Simulation summary

PBE predicts that Mg4MnRh (space group P6222) has a magnetic moment per atom of 0.66 Bohr magnetons per atom.
PBE predicts that an ultrathin sheet of ScLaGeI2 (constrained to the LaYGeI2 lattice) (remark: doubtful) has an EA of 4.53 eV.
LDA gives BiSbO$_{2}$Te$_{2}$ (space group Cmmm) (at 6 GPa) a calculated bandgap energy of 0.00 eV.
r2SCAN predicts that ZrHfSr$_{2}$O$_{6}$ (space group I4/m) (-0.8% biaxial strain in the (001) plane) has an electron effective mass m* of 0.68 m₀.
PET-OMat-S (machine-learned potential) gives Ti$_{3}$CN$_{2}$ (space group Cmmm) a heat of formation of -1.51 eV/atom.
PBEsol gives NbTaNa$_{2}$O$_{6}$ (space group P4/mmm) (-4.5% biaxial strain in the (001) plane) a (001) out-of-plane strain of 1.634 %.
PBEsol predicts that ordered RuGe$_{0.25}$Si$_{0.75}$ (space group R3) has a calculated direct band gap of 0.290 eV.
PBE+D3(BJ) gives GeSSe (space group P2/m) (remark: without LO-TO splitting) a highest phonon wavenumber at q = 0 (without LO–TO splitting) of 345 cm-1.
PBEsol gives NiCoTaSi$_{2}$ (space group I$\bar{4}$m2) (on the lattice of HfCoNiSi2) a (ρλ)_avg over directions of 14.51 10⁻¹⁶ Ω m², a product of resistivity and electron mean free path in the ab plane of 17.02 10⁻¹⁶ Ω m² and a c-axis resistivity scaling figure of merit (ρ$_{0λ}$) of 11.20 10⁻¹⁶ Ω m².
PET-OMat-S (machine-learned potential) gives B$_{3}$N$_{2}$P (space group P3m1) a V/N of 7.7 Å^3/atom.
MACE-MPA-0 (machine-learned potential) predicts that Al$_{4}$Cu$_{2}$NiPt (space group Pmmm) (remark: doubtful: it relaxed to a cell whose proportions differ from the given one's by over 8%) has a bulk modulus B of 146 GPa.
AM05 predicts that In$_{2}$Sn$_{3}$O$_{6}$ (space group I4/mmm) (on the lattice of Pb3In2O6) (remark: doubtful: the gap is so narrow that the bands may be inverted) has an electron effective mass m* of 0.33 m₀.